DFT results

Crystal; Symmetry; Functional; Calculated energy band gap [eV]; experiment
Na2SrSe2 (sodium strontium selenide); P-3m1; HSE; 3.32; -
ZrIrSi (zirconium iridium silicide); P2_1/m; r²SCAN; 0.00; ZrIrSi (C37 (Co2Si type), Pnma): band gap = 0 eV (a metal, no gap)
HfSn3O8 (hafnium tin oxide); P2; PBE0@PBE; 4.80; -
Cu2TlAlSe4; Fmm2; GGA-PBEsol; 0.00; -